First-principles data

We ran r²SCAN+rVV10 on rev-vdW-DF2 geometries on an ordered monolayer of the thiol C7H8S (R-SH → RS* + ½ H2, R = benzyl) on bare Ir(111) (5.24 molecules per nm², 2 per cell) (remark: not checked against measurements) and found that its substrate work function before coating is 5.64 eV.

We ran BEEF-vdW on rev-vdW-DF2 geometries on an ordered monolayer of the thiol C12H26S (R-SH → RS* + ½ H2, R = dodecyl) on bare Al(111) substrate (packing density 4.84 molecules/nm², 1 per supercell) (remark: not checked against measurements) and found that its substrate work function before coating is 4.32 eV.

When an ordered monolayer of the carboxylic acid C12H25NO2 (R-COOH → RCOO* + ½ H2, R = 11-aminoundecyl) on bare Au(111) (5.49 molecules per nm², 2 per cell) is calculated with optB88-vdW on rev-vdW-DF2 geometries (remark: not checked against measurements; noisy by about 0.05 eV; without the herringbone reconstruction), the substrate work function before coating is 5.49 eV.

We ran BEEF-vdW on rev-vdW-DF2 geometries on an ordered monolayer of the amine C6H7N (R-NH2 → RNH2*, R = phenyl) on bare Cu(110) substrate (packing density 3.19 molecules/nm², 2 per supercell) (remark: not checked against measurements) and found that its substrate work function before coating is 4.66 eV.

We ran rev-vdW-DF2 on an ordered monolayer of the carboxylic acid C5H10O2 (R-COOH → RCOO* + ½ H2, R = butyl) on bare WC(0001), ending in W (packing density 5.47 molecules/nm², 2 per supercell) (remark: not checked against measurements) and found that its substrate work function before coating is 5.13 eV.

We ran BEEF-vdW on rev-vdW-DF2 geometries on an ordered monolayer of C6H6O (R-OH → RO* + H*, R = phenyl, H* on a surface anion) on pristine RuO₂(110) (packing density 5.1 molecules/nm², 2 per supercell) (remark: not checked against measurements; r2SCAN+rVV10's magnetism here may be an artefact) and found that its substrate work function before coating is 5.78 eV.

When an ordered monolayer of the amine C18H39N (R-NH2 → RNH2*, R = octadecyl) on bare CoSi2(111), ending in a Si-Co-Si trilayer (packing density 4.1 molecules/nm², 2 per supercell) is calculated with rev-vdW-DF2 (remark: not checked against measurements), the substrate work function before coating is 5.32 eV.

We ran optB88-vdW on rev-vdW-DF2 geometries on an ordered monolayer of the carboxylic acid C7HF5O2 (R-COOH → RCOO* + ½ H2, R = pentafluorophenyl) on bare Ru(0001) substrate (packing density 3.97 molecules/nm², 2 per supercell) (remark: not checked against measurements; noisy by about 0.05 eV) and found that its substrate work function before coating is 5.32 eV.